DFT results

transition-state theory on optB88-vdW//r2SCAN+rVV10 (no better than guessing on published processes) run on pristine W(110) compared with an amorphous Si₃N₄ surface carrying 4.3 NH₂ and 4.3 NH groups per nm², initial uptake of HfCl4 after the inhibitor bis(dimethylamino)dimethylsilane (100 Pa; a full layer wherever it stays), precursor at 10 Pa (remark: r2SCAN+rVV10 missed its lab check on sticking probabilities; first steps on ideal surfaces, not a film's selectivity; one patch of a glass that a learned potential made; the limits are for a further step that takes 1 s or no time; the slab has a lower form; this approach missed its lab check on selectivity; uptake on Si3N4 may be too high; uptake on W(110) is rough) finished: lower bound on log10(r_uptake on W(110) / r_uptake on Si₃N₄) at 150 °C = -9.3, lower bound on log10(r_uptake on W(110) / r_uptake on Si₃N₄) at 250 °C = -10.9, lower bound on log10(r_uptake on W(110) / r_uptake on Si₃N₄) at 350 °C = -12.0, upper bound for the uptake rate on W(110) relative to that on Si₃N₄, as log10, at 150 °C = -2.6, upper bound for the uptake rate on W(110) relative to that on Si₃N₄, as log10, at 250 °C = -2.9, upper bound for the uptake rate on W(110) relative to that on Si₃N₄, as log10, at 350 °C = -3.1